Computed values

Q: What does r2SCAN meta-GGA give for a free-standing 2.95 nm thick (110) film of WSi2 (I4/mmm) (13 atomic layers, 300 K, current along [1-10]) (remark: not checked against measurements)?
A: The ballistic conductance per width (Fermi level shifted by -0.2 eV) is 9.67 G₀/nm, the ballistic conductance per width (Fermi level shifted by -0.1 eV) is 7.44 G₀/nm, the ballistic conductance per width (Fermi level shifted by +0.1 eV) is 10.0 G₀/nm and the ballistic conductance per width (Fermi level shifted by +0.2 eV) is 11.0 G₀/nm.